Simulation summary

NbRhCu₄ (F4̄3m, No. 216) by HSE06 hybrid DFT (remark: without LO-TO splitting) → highest optical phonon frequency at Γ 380 cm-1
KAuI₂ (potassium diiodoaurate) (P6₃/mmc, No. 194) by r2SCAN meta-GGA → effective mass of electrons 0.51 m0